DFT results

1. C18H14Cl4CuN4O10 (space group P-1, no. 2): r2SCAN+rVV10 magnetization 0.022 T
2. K2CaNpSe4 (space group P2/m): r2SCAN+rVV10 magnetization 0.15 T
3. SnCo5Mn2B2 (space group P4/mbm, no. 127): r2SCAN meta-GGA magnetization 1.10 T, spin polarization ratio at the Fermi level -12 %
4. Cu2RhNi2 (space group C2/m, no. 12): r2SCAN meta-GGA magnetization 0.40 T, spin polarization ratio at the Fermi level -67 %